Crystal	Symmetry	System	Method	Remark	Work function [eV]
Pd4AuCu	P4/mmm	(101) facet, 10.7 Å thin film	r2SCAN+SOC	-	4.85
Sc2Co3Al	-	(10-10) film, about 9 Å thick (on the ordered crystal's own axes), with Ir for the outermost Co	r2SCAN meta-GGA	doubtful	3.76
Ti2Cu3Si	P6_3/mmc	(10-10) facet, 8.4 Å thin film	HSEsol	-	3.94
Au3Ag8	C2/m	(100) facet, 4.4 Å thin film	DFT (PBEsol)	-	4.61
Ba4PtAg2	C2/m	(110) facet, 13.5 Å thin film	SG4	-	2.26
BaCu2Al	P63/mmc	(10-10) surface, 3.7 Å film	DFT (PBEsol)	doubtful	3.63
Sb5Se5S2	C2/m	(100) surface, 13.1 Å film	HSE06 hybrid DFT	doubtful	4.33
Y2RhAl4Ge2	I4/mmm	(001) facet, 9.8 Å thin film	mTASK	-	1.43
HfPdCu	I4mm	(110) facet, 14.3 Å thin film	DFT (PBEsol)	-	4.45
ordered Ta1.5Nb0.5CN	P-6m2	(11-20) facet, 6.0 Å thin film	N12	-	3.92
Y5Ru4Ni	P4/mmm	(101) surface, 6.6 Å film	HSE06 hybrid DFT	-	3.34
Rh2CoAl	P3m1	(11-20) facet, 6.7 Å thin film	r2SCAN meta-GGA	-	4.42
MgIn3Sn2	-	(010) thin film, ca. 14 Å thick, in the ordered crystal's own setting, outermost Sn sites occupied by Ge	DFT (PBEsol)	-	4.14
HfNiSi3	Cmmm	(100) facet, 7.7 Å thin film	DFT (PBEsol)	-	4.62
YHfCu4	P4/mmm	(101) surface, 9.3 Å film	DFT (PBEsol)	-	4.32
HfAgZn	I4mm	(110) facet, 10.8 Å thin film	mBEEF	-	4.17
Co3CuAl4	P4/mmm	(110) facet, 8.0 Å thin film	BEEF-vdW	-	4.99
PdNiSn2	P-3m1	(11-20) surface, 8.0 Å film	r2SCAN meta-GGA	-	4.51
Y2CrMoCSi2	Cm	(010) facet, 5.6 Å thin film	HSE06 hybrid DFT	doubtful: the run may have ended in a false, metastable or unconverged electronic or spin state	3.82
NbW3Mo	Fmm2	(010) surface, 9.0 Å film	r2SCAN+SOC	-	4.75
TiTaW2	Imm2	(010) facet, 6.8 Å thin film	r2SCAN+rVV10	-	4.87
NiSe	R-3m	two-dimensional (2D) nanosheet, 4L	HSE06+D3(BJ)	-	5.01
MoCu	P4/mmm	(110) facet, 7.2 Å thin film	HSE06 hybrid DFT	-	4.11
Pt4Au5	I4/mmm	(110) facet, 12.1 Å thin film	r2SCAN+D3(BJ)-ATM+SOC	-	5.60